Simulation summary

Crystal & Space group & Case & Method & Remark & Site-averaged absolute magnetic moment [μ_B] & Maximum absolute atomic magnetic moment [μ_B] \\
\hline
Al-Ti compound Al3Ti & #139 & atomic site-swapping disorder, D022 structure, long-range order parameter 0.50, where 1 is ordered and 0 random, begun with parallel moments & r2SCAN on PBEsol geometries & a cell changed shape, which a film might not allow; this functional tends to overestimate metals' moments; relaxed without spin & 0.01 & 0.37 \\
Ni-Al compound NiAl & #221 & randomly distributed substitutional Ta on Al sites, 6.1 per 100 lattice sites, or 12% of the Al sites, begun with parallel moments & LDA on PBEsol geometries & - & 0.00 & 0.00 \\